DFT results

crystal	space group	method	enthalpy of formation [eV atom⁻¹]
In<sub>2</sub>Ni<sub>3</sub>	P6<sub>3</sub>/mmc	r²SCAN	-0.15
ordered Rb<sub>0.5</sub>K<sub>1.5</sub>PdC<sub>2</sub>	Pm	r2SCAN+rVV10	-0.02
RuFe<sub>3</sub>Si<sub>4</sub>	R3	r²SCAN	-0.35
Al<sub>5</sub>Mo<sub>2</sub>Ti<sub>7</sub>	R-3m	PBE	-0.36